Si4O5N2/Si(001), regular Si-Si bond with added 2 H (charge 0; 1.0 Å into the Si from the interface; nearest its centre are Si at 0.7 Å, H at 0.8 Å and O at 2.0 Å) in a stack
functional: PBEsol on HSE06 geometries
remark: atoms' shifts narrowly missed their lab check; one small model of the interface; a bond of the stack has broken
initial-state Si 2p binding energy shift due to the defect, for a single atom 5.6 Å from the defect centre: -0.05 eV

3R-like MoSi2N4 homobilayer with the stacking sequence AbBcBbA BcCaCcB, under -4% biaxial strain, stacking listed bottom to top, anions in uppercase
functional: HSE06 on r2SCAN+rVV10 geometries
remark: not checked against measurements
valence band edge Ev(K) relative to the vacuum above the top surface: -6.262 eV
proportion of the valence-band-edge state localised in layer 1 from the bottom: 100 %
proportion of the valence-band-edge state localised in layer 2 from the bottom: 0.00 %
CBM energy at the K point referenced to the top-surface vacuum level: -2.969 eV
contribution of layer 1 from the bottom to the conduction band minimum: 0.00 %
contribution of layer 2 from the bottom to the conduction band minimum: 100 %

rutile germanium dioxide, vacancy-Si pair (V_O–Si_Ge), ground-state structure at each charge state q
functional: HSE06
remark: not checked against measurements
ΔE_form at ε_vol = -1.5% (hydrostatic), q = +2, EF at VBM: -17 meV
ΔE_form at ε_vol = +1.5% (hydrostatic), q = +2, EF at VBM: -5 meV
E_form(ε_biax = -2%) − E_form(ε_biax = 0), (001) plane, q = +2, EF = EV: -63 meV
E_form(ε_biax = +2%) − E_form(ε_biax = 0), (001) plane, q = +2, EF = EV: -131 meV
ΔE^f (q = +2, EF = Ev, σ ∥ [100], ε = -1%): -12 meV
ΔE^f (q = +2, EF = Ev, σ ∥ [100], ε = +1%): -21 meV

reaction MoCp2Cl2* → MoCp2Cl* + Cl* on Mo(110) precovered with 9.1 NH per nm², 1.75 nm² of surface per periodic cell
functional: harmonic transition-state theory on r2SCAN+rVV10//rev-vdW-DF2
remark: the same calculation in rev-vdW-DF2 missed its lab check on clean surfaces' barriers; the layer rearranges into a higher form than its reference, and a lower one may exist; an adsorbed state may be short-lived; the layer has a lower arrangement that the search missed; may be too fast, as any rise to the separated fragments isn't counted
log10 k_fwd (s⁻¹) at 200 °C: 12.5
log10 k_fwd (s⁻¹) at 300 °C: 12.6
log10 k_fwd (s⁻¹) at 400 °C: 12.7

gas-phase ion-pair formation e⁻ + BCl3(py) → BCl2(py)⁺ + Cl⁻ + e⁻, py: pyridine
functional: CCSD(T)//ωB97X-D3(BJ)
remark: not checked against measurements
0 K thermochemical limit for the reaction: 6.24 eV

a-HfO2 surface at a coverage of 6.7 OH/nm², band of the bend of OH bonded to two Hf (the 3rd highest in wavenumber of 4 such; one mode per cell) at the reacting site before the step O-H* + HfCl4 → O-HfCl3* + HCl, cell covering 1.2 square nanometres
functional: rev-vdW-DF2
remark: not checked against measurements; one small patch, and a learned potential made the glass
infrared intensity per cell for polarization perpendicular to the surface: 12 km/mol

W-site Co at the commensurate tetragonal WSi2(110)/TiN(111) heterointerface, Ti-terminated on the TiN side, one solute atom per 0.71 nm², with TiN strained 1.2% and 0.4% to fit a 4:9 surface-cell match at 0.2° rotation
functional: GGA-PBEsol
remark: the same calculation in r2SCAN missed its lab check; an idealized interface, with no sites tried inside the TiN; the conductor would break within itself first
free-surface minus interface segregation energy per solute atom (Rice-Wang, negative = embrittling), with the solute on the WSi2 fracture surface: -0.64 eV

uncovered (100) face of copper, O atom (in C5MoO5; bonded to C; one of 5 alike) of reacted Mo(CO)6 (split into C5MoO5 (on Cu) and CO (on Cu)), at a coverage of 0.99/nm²
functional: r2SCAN+rVV10
remark: other products may be lower
r(O-C): 1.16 Å
z − z(top heavy atom of the adsorbate-free surface): 2.8 Å

wurtzite AlN with Ga on 12.5% of the cation sites and Lu on 12.5% of the cation sites, stress-free, one quasi-random Al36Ga6Lu6N48 cell, uniform polarization reversal through the layered hexagonal structure
functional: r2SCAN+rVV10
remark: not checked against measurements
transition-state energy for polarization switching, relative to the initial polar state: 229.4 meV per formula unit
end-point energy difference of the switching path (final minus initial) at fixed dopant arrangement: -1.2 meV per formula unit
half of the polarisation reversal 2P_s along the c-axis: 126.5 μC cm⁻²

AbbA BccB AbbA BaaB-stacked 4-layer GaS, stacking listed bottom to top, anions in uppercase
functional: LDA
remark: not checked against measurements
VB edge position relative to E_vac on the upper side: -5.801 eV
E_CBM − E_vac (top side): -4.186 eV

bare cubic TaN(100), distorted, N atom (bonded to 2 C and Zr) of intact adsorbed Zr(NEtMe)4, coverage 0.65 per nm²
functional: r2SCAN ΔSCF on r2SCAN+rVV10 geometries
remark: its lab check passed, but had no case like this; the thin slab distorts; the surface is metastable, as it has a lower form; the slab is probably too thin, so it may be 0.4 eV off
initial-state contribution to the N 1s core-level shift relative to the substrate peak: -1.12 eV

HCOOH adsorbed on Rh(211) precovered with 1.7 (Cp) per nm², 1.78 nm² cell
functional: r2SCAN+rVV10//rev-vdW-DF2
remark: the same calculation in rev-vdW-DF2 missed its lab check on clean surfaces; the search may have missed a lower arrangement of the layer; the slab's lower magnetic state isn't used; the clean surface's cell may differ in width
ΔE_ads relative to the clean surface (positive = weaker adsorption): 0.01 eV

aluminum (Al) in Fm-3m, Hf in solid solution
functional: PBEsol on r2SCAN geometries
remark: the same calculation in r2SCAN missed its lab check on differences between solutes
equilibrium activation energy for diffusion by the vacancy mechanism, relative to its most stable site: 2.01 eV

clean Ir(111) single-crystal surface, ordered monolayer of the phosphonic acid C12H24F3O3P (R-PO(OH)2 → RPO3H* + ½ H2, R = 12,12,12-trifluorododecyl), surface density 3.93 molecules per nm², 1 in each cell
functional: rev-vdW-DF2
total number of gauche linkages in the tails: 0 per cell
average number of molecule–surface bonds: 2 per molecule
average length of the bonds between the molecule's oxygen and surface iridium: 2.17 Å

MIM structure with a monoclinic HfO2(010) dielectric, TiN(001) electrodes and 3.7 × 10¹⁴ cm⁻² of excess O, Hf atom (bonded to 7 O at 2.15 to 2.28 Å and 1 N at 2.19 Å; bonded to the added N; 3.1 Å into the monoclinic HfO2(010) from the electrode's outer plane) at N on O's site (2.1 Å into the monoclinic HfO2(010) from the electrode's outer plane) in a stack
functional: PBEsol ΔSCF on r2SCAN geometries
remark: atoms' shifts narrowly missed their lab check; one small model of the interface; the shift's zero is unsure by a few tenths of an eV; the frozen core made Hf's shifts 21% too large in test molecules
Hf 4f core-level shift relative to the mean binding energy 3 to 5.5 Å from the metal in defect-free monoclinic HfO2(010): 0.05 eV
initial-state contribution to the Hf 4f core-level shift relative to the average line 3 to 5.5 Å from the metal in defect-free monoclinic HfO2(010): 0.27 eV
final-state contribution to the Hf 4f core-level shift relative to the average line 3 to 5.5 Å from the metal in defect-free monoclinic HfO2(010): -0.22 eV

subsurface interstitial N under the Si-terminated MnP-type RhSi(011) surface, axes b < a < c, weakest-bound N of an adlayer of 5.1 atoms/nm² (4 per cell) moved below the surface to its most stable site 2.15 to 4.3 Å deep, other N atoms left on the surface
functional: BEEF-vdW on rescaled rev-vdW-DF2 geometries
remark: the same calculation in rev-vdW-DF2 missed its lab check on pure metals; reference state: metastable, as a structure with another adatom moved lies lower
energy with respect to surface-adsorbed N: 0.87 eV

4H-silicon carbide, O-Si pair (O_i–Si_C), polytype 4H, quasicubic (k) site of the C sublattice, defect charge +1, total spin 1/2, local symmetry ≈ C1
functional: PBEsol on HSE06 geometries
remark: this charge is never the stable one
total carbon spin population: 0.30 electrons
total oxygen spin population: 0.07 electrons
total silicon spin population: 0.63 electrons

gaseous Ir(CO), name: carbonyliridium
functional: binary-encounter-Bethe (BEB) theory on G0W0 levels//ωB97X-D3(BJ)
remark: not checked against measurements
electron-impact TICS at 70 eV: 10.6 Å²
electron-impact TICS at 100 eV: 10.3 Å²
electron-impact TICS at 200 eV: 8.32 Å²
electron-impact TICS at 500 eV: 4.99 Å²
electron-impact TICS at 1000 eV: 3.05 Å²

TiO2 glass, reaction Ti-O + CH3OH → Ti-OCH3 + H-O of one molecule with one Ti-O bond, one bond chosen for product stability, 1.93 Å long, coordination 5 O at the attacked Ti and 2 Ti at the leaving O, angle at that O 155°
functional: r2SCAN+rVV10
remark: not checked against measurements; a learned potential made the glass; other bonds change too; the search is unsure in glasses with a metal; includes a lasting rearrangement of the glass
energy of the pre-reaction complex relative to the gas-phase molecule and the bare glass: -0.35 eV

layered hexagonal GaN co-doped with 16.7 cat% Be and 16.7 cat% Ge, held flat, σ = 0, single SQS configuration, Ga32Be8Ge8N48
functional: LDA
remark: not checked against measurements
ΔE vs. wurtzite (B4): 461.9 meV per formula unit

cubic yttrium oxide in Ia-3, substitutional Al on the Y site (Al_Y), charge +1, C1 but nearly C2 symmetry, atom: the defect's Al, with 4 O as neighbours
functional: r²SCAN
Einstein frequency along the stiffest axis (all other atoms fixed): 438 cm^-1
ν̃_E (intermediate-stiffness axis, all other atoms fixed): 405 cm^-1
single-atom vibrational frequency in the softest direction with all other atoms frozen: 395 cm^-1

amorphous Ga-Zn mixed oxide with a molar Ga-to-Zn ratio of 1:1, O atom (neighbours Ga at 1.84 Å (which has 4 O), Ga at 1.85 Å (3 O), Ga at 1.89 Å (5 O); 3.17 Å from the defect) at an O vacancy holding one H (charge 0; as H on metal; the missing O was bonded to 2 Ga and 1 Zn; nearest metals Ga at 1.7 Å, Ga at 1.9 Å, Zn at 2.3 Å, Zn at 3.0 Å and Zn at 3.3 Å)
functional: r²SCAN
remark: a learned potential made the glass; it may ionize in a larger cell; this form is never the stable one in HSE06
site-projected s spin magnetisation (PAW sphere): 0.010 electrons
p-orbital spin population in the atom's PAW sphere: 0.039 electrons

hydrolytic cleavage of the silicon–germanium bond of the SiGe model compound Si(GeH3)3-GeH3 facilitated by aqueous H3PO4, direct mechanism with no adduct intermediate, 3 additional explicit waters, etchant concentration 1 mol/L
functional: ωB97M-V/SMD//B3LYP-D4
remark: this method missed its lab check
complexation free energy at 25 °C (reactant complex minus separated reactants): 34.8 kJ mol⁻¹
Gibbs free energy of the intermediate (bond cleaved, new group on the central atom) relative to the separated reactants at 25 °C: 130.2 kJ mol⁻¹
free energy of the second transition state (2 hydrogen transfers) with respect to the isolated reactants at 25 °C: 133.6 kJ mol⁻¹
free energy of the product complex with respect to the isolated reactants at 25 °C: -0.2 kJ mol⁻¹

tantalum hemicarbide (Ta2C) in P-3m1, substitutional Rh on the Ta site (Rh_Ta), Δμi ≤ 0 and vacancy E_f ≥ 0 as the only bounds on the rich limits, no limits from other compounds
functional: r²SCAN
remark: not checked against measurements
Rh impurity formation energy in the Ta-rich limit, referenced to bulk Rh: 2.02 eV
Rh impurity formation energy in the C-rich limit, referenced to bulk Rh: 0.93 eV